DFT results

β-Si3N4(0001) with 6.0 OH and 6.0 NH per nm², carrying the product of O-H* + MoO2(acac)2 → O-MoO2(acac)* + Hacac, reaction MoO2(acac)* + H2 → MoHO2* + Hacac, 1.50 nm² surface unit cell, gas-phase pressure of 10 Pa | transition-state theory on HSE06-D3(BJ)//r2SCAN+rVV10 (remark: not checked against measurements; the slab has a lower form) | Arrhenius activation energy referenced to the adsorbed state at 250 °C 1.20 eV | log10(k/s⁻¹) from the adsorbed state at 250 °C -1.9 | log10(k_−1/s⁻¹) for the reverse step at 250 °C 9.8 | k_B T² d ln k_des/dT for the gaseous product at 250 °C 0.73 eV | lg(k_des/s⁻¹) for gaseous product desorption, T = 250 °C 11.2 | log10 of the reactive sticking probability at 250 °C -14.4
clean TiN(100) surface, reaction [C2F3O2]* + Ru(EtCp)2 → EtCp* + [C2F3O2]Ru(EtCp)* (Ru(EtCp)2 = bis(ethylcyclopentadienyl)ruthenium) at a full inhibitor layer of CF3COOH (bound by CF3COOH → C2O2F3* + ½ H2; 5.6 per nm²), less one molecule per cell,, 1.78 nm² surface unit cell, gas-phase pressure of 10 Pa | transition-state theory on optB88-vdW//r2SCAN+rVV10 (remark: not checked against measurements; a lower path may exist; from a constrained structure, not a true saddle; with estimated vibrations) | Arrhenius activation energy referenced to the adsorbed state at 250 °C 5.10 eV | log10(k/s⁻¹) from the adsorbed state at 250 °C -35.6 | log10 of the reactive sticking probability at 250 °C -46.3
Ge-doped polar orthorhombic ZrO2 (Pca2₁) with Ge on 6.25% of cation sites, Zr30Ge2O64 SQS (one configuration), (001) film strained biaxially by -1%, collective polarization reversal with role reversal of polar and spacer layers | r2SCAN (remark: the same calculation in r2SCAN+rVV10 missed its lab check; real films switch at far lower fields) | E_c (intrinsic, max. path slope, forward) 6.0 MV/cm | intrinsic E_c from the steepest slope of the path (backward) 5.5 MV/cm
YNiIn (P-62m), r2SCAN structure | LAK | v_F (Fermi-surface average) 4.25 ×10⁵ m/s
gaseous bis(1-dimethylamino-2-propoxo)nickel (Ni(dmap)2), C atom (bonded to 3 H and N; one of 4 alike), free molecule | RPBE ΔSCF on r2SCAN+rVV10 geometries (remark: its lab check passed, but lacked some of these elements) | vacuum-referenced C 1s core-level binding energy calibrated against one experimental peak 290.94 eV | C 1s core-level shift with respect to C bound to 4 H atoms in gaseous CH4 0.10 eV
freestanding HfO2 membrane with (100) faces and 6 cation layers, derived from the polar oIII polymorph (Pca2_1), P ∥ c, 1 × (O → NH) per face, 25 Å² cell | one-shot HSE06 on r2SCAN+rVV10 orbitals and geometries (remark: not checked against measurements; sensitive to the arrangement of H) | shift in bulk-based ionization potential from the bare-slab value (averaged over both surfaces) -1.12 eV
bare Si0.5Ge0.5(100), with buckled dimers (p(2×2)) versus amorphous SiO2 with 4.1 OH per nm², initial uptake of SiCl4 with no inhibitor, p_precursor = 10 Pa | transition-state theory on r2SCAN+rVV10 (no better than guessing on published processes) (remark: this method missed its lab check on sticking probabilities; first steps on ideal surfaces, not a film's selectivity; one patch of a glass that a learned potential made; the limits are for a further step that takes 1 s or no time; the reference surface relaxed to a lower form; the slab has a lower form; this approach missed its lab check on selectivity; uptake on bare SiGe is rough) | common logarithm of the uptake rate on the bare SiGe surface normalized to that on SiO2 (lower limit, 600 °C) 2.6 | upper bound on log10 of the uptake rate ratio of bare SiGe to SiO2 at 600 °C 4.2
a-InZnO (In:Zn = 1:1), nearest metal to an H on metal at an O vacancy holding one H (charge +1) | HSE06 on r2SCAN geometries (remark: such values missed their lab check; a learned potential made the glass; some sites include a lasting rearrangement of the glass) | zinc-67 quadrupolar coupling magnitude C_Q averaged across 6 sites where the atom is zinc 21.9 MHz | unsigned ⁶⁷Zn QCC (C_Q), min. over 6 Zn sites 10.7 MHz | ⁶⁷Zn NMR quadrupolar coupling magnitude abs(C_Q), highest of 6 Zn sites 32.5 MHz | standard deviation (1σ) of the magnitude of the ⁶⁷Zn quadrupolar coupling constant C_Q over 6 Zn sites 7.7 MHz
cyclo-CH2CH2CH2CH2CHCH adsorbed on W(110) | detailed balance with unit sticking on rev-vdW-DF2 (remark: this method missed its lab check on binding energies) | common logarithm of the desorption rate coefficient k_des in s⁻¹ at 200 °C -2.4 | common logarithm of the desorption rate coefficient k_des in s⁻¹ at 300 °C 1.1 | common logarithm of the desorption rate coefficient k_des in s⁻¹ at 400 °C 3.6
ZrCp(NMe2)3 adsorbed on bare anatase TiO2(101), coverage 0.52 per nm², intact | RPBE-D3//r2SCAN+rVV10 (remark: not checked against measurements) | E_ads (negative for stable adsorption) -1.23 eV
otherwise clean (110)-oriented GaAs surface, reaction AsH3(g) + CH3* → AsH2* + CH4(g) (exchange with a surface group; the molecule's H atom bonds to the surface group's C atom, and the rest of the molecule stays on the surface) at a surface Ga atom, next to an H-covered As atom, in-plane cell area 1.35 nm² | r2SCAN+rVV10 (remark: not checked against measurements) | precursor-state adsorption energy before reaction (negative = bound) -0.74 eV | reaction energy ΔE, separated reactants → separated products -0.59 eV | E_rxn with the gaseous product still adsorbed, relative to the separated reactants -0.80 eV | energy cost of desorbing the gaseous product from the surface 0.21 eV
diamond-cubic Ge (Fd-3m), (N(Ge) + Va(Ge)) complex, spin-polarized, total moment 0 μB at charge state -1 and 1 μB at charge state -2 | HISS (remark: the spin is unsure; such barriers missed their lab check, and real ones can be far lower) | Marcus electron-capture barrier, q = -1 0.26 eV
cluster of 2 Ta atoms on freestanding single-layer MoS2 with one S vacancy per 16 top-layer S sites, no chemical reaction with the support | HSE06+D3(BJ)//r2SCAN+rVV10 (remark: the same calculation in r2SCAN+rVV10 missed its lab check; only one of the forms has an atom in the vacancy; rests on an intact structure that is metastable against reacting with the surface; the flat form isn't level) | energy of the heaped or upright form less the flat-lying form 4.59 eV
GaInO4Zn (P2/m), (Li(Zn) + Sn(Ga)) complex, cation-ordered structure, lowest-energy configuration for each charge state | HSE06 (remark: the pair may not be bound; the supercell may bias an open shell's anisotropy; not checked against measurements) | thermodynamic transition level ε(+2/+1) relative to the valence band maximum at a hydrostatic volumetric strain of -1.5% 0.009 eV | thermodynamic transition level ε(+2/+1) relative to the valence band maximum at a hydrostatic volumetric strain of +1.5% 0.154 eV | (+2/+1) charge transition level above the VBM at -2% biaxial strain in the (001) plane 0.243 eV | (+2/+1) charge transition level above the VBM at -1% strain under uniaxial stress along [100] 0.094 eV | (+2/+1) charge transition level above the VBM at +1% strain under uniaxial stress along [100] 0.072 eV
the reaction SiCl3N(CH3)2* → SiCl2N(CH3)2* + Cl* on Si/Ti-terminated C54-TiSi2(131) (axes a < b < c) | harmonic transition-state theory on RPBE//rev-vdW-DF2 | log10(k_rev/s⁻¹) at 300 °C, per site at unit coverages -8.7 | log10 of the reaction probability per gas-surface collision at 300 °C -11.5
dissociative ionization of gaseous HfCl(NH2)2 to HfCl(NH2)⁺ + NH2 + 2e⁻ by electron impact | ωB97M-V//ωB97X-D3(BJ) (remark: not checked against measurements) | thermodynamic threshold (T = 0 K) 11.36 eV